{"formula": "LiCu15B16OSe31", "sg": "#1", "xc": "r²SCANh", "E_form [eV/atom]": -0.29}
{"formula": "La3Y3O8(NO3)2", "sg": "#2", "xc": "r2SCAN meta-GGA", "E_form [eV/atom]": -2.65}
{"formula": "Cs2Ni3In5", "sg": "#191", "xc": "r²SCAN+rVV10", "E_form [eV/atom]": -0.21}
{"formula": "Na6WO4(O2)2", "sg": "Fd-3m", "xc": "r2SCAN meta-GGA", "E_form [eV/atom]": -1.49}
{"formula": "Li2VCl6", "sg": "#148", "xc": "r²SCAN+rVV10", "E_form [eV/atom]": -1.76}
{"formula": "Be2Si2As3P", "sg": "#5", "xc": "r2SCAN meta-GGA", "E_form [eV/atom]": -0.33}
{"formula": "ZnGa14GeN16", "sg": "#25", "xc": "r²SCANh", "E_form [eV/atom]": -0.61}
{"formula": "Al2S3", "sg": "P321", "observed": "Al2S3 (P61): formation enthalpy = -172.9 kcal/mol (298 K, combustion microbomb calorimetry)", "xc": "vdW-DF3-opt2", "E_form [eV/atom]": -1.12}
{"formula": "KLiCuPO4", "sg": "P21212", "xc": "HSE06 hybrid DFT", "E_form [eV/atom]": -1.99}
{"formula": "Hf4GaC2", "sg": "#63", "xc": "r2SCAN meta-GGA", "E_form [eV/atom]": -0.83}
{"formula": "Cu6Cd6Al5GeS18", "sg": "#6", "xc": "HSEsol", "E_form [eV/atom]": -0.81}
{"formula": "Ta3Co10Ni2Ge", "sg": "#69", "xc": "r2SCAN meta-GGA", "E_form [eV/atom]": -0.06}
{"formula": "K2Zn13S14", "sg": "#115", "xc": "r2SCAN meta-GGA", "E_form [eV/atom]": -0.99}
{"formula": "LiZr2Sn3TaO13", "sg": "#4", "xc": "HSE06 hybrid DFT", "E_form [eV/atom]": -2.47}
{"formula": "Cs2HgBe11NiHf12Te12", "sg": "#1", "xc": "r²SCAN+rVV10", "E_form [eV/atom]": -0.68}
{"formula": "LaBeB5", "sg": "#99", "xc": "r²SCAN+rVV10", "E_form [eV/atom]": -0.43}
{"formula": "KNa2SrPd6B2", "sg": "#191", "xc": "r2SCAN meta-GGA", "E_form [eV/atom]": -0.38}
{"formula": "Pt2Sb", "sg": "#62", "xc": "r2SCAN meta-GGA", "E_form [eV/atom]": -0.21}
{"formula": "Be8Sn5Se10Cl16", "sg": "P-1", "xc": "r2SCAN meta-GGA", "E_form [eV/atom]": -1.16}
{"formula": "CsHf2N3", "sg": "#164", "xc": "r2SCAN meta-GGA", "E_form [eV/atom]": -1.47}
{"formula": "ScMnP", "sg": "#62", "xc": "r2SCAN meta-GGA", "E_form [eV/atom]": -1.10}
{"formula": "Ta2Nb2Ni2Pt3", "sg": "#65", "xc": "r2SCAN meta-GGA", "E_form [eV/atom]": -0.56}
{"formula": "In2HfN2", "sg": "#164", "xc": "r2SCAN meta-GGA", "E_form [eV/atom]": -0.72}
{"formula": "K3Cu2Au11", "sg": "#11", "xc": "GGA-PBEsol", "E_form [eV/atom]": -0.13}
{"formula": "CsMg4Sb2O6F7", "sg": "#149", "xc": "r2SCAN meta-GGA", "E_form [eV/atom]": -2.80}
{"formula": "Hg2Mo3I7Br", "sg": "#2", "xc": "r²SCAN+rVV10", "E_form [eV/atom]": -0.43}
{"formula": "Ti2CN", "sg": "#166", "xc": "r2SCAN meta-GGA", "E_form [eV/atom]": -1.48}
{"formula": "Heusler Ni2CuSn", "xc": "HSE06 hybrid DFT", "E_form [eV/atom]": -0.17}
{"formula": "Pb5Tc2O12", "sg": "#15", "xc": "r2SCAN meta-GGA", "E_form [eV/atom]": -1.42}
{"formula": "TiNb8Ga8Sb7", "sg": "#99", "xc": "r²SCAN+rVV10", "E_form [eV/atom]": -0.24}
{"formula": "ScHfRu2", "sg": "Fm-3m", "xc": "r2SCAN meta-GGA", "E_form [eV/atom]": -0.76}
{"formula": "KMnO2", "sg": "#63", "xc": "GGA-PBEsol", "E_form [eV/atom]": -1.59}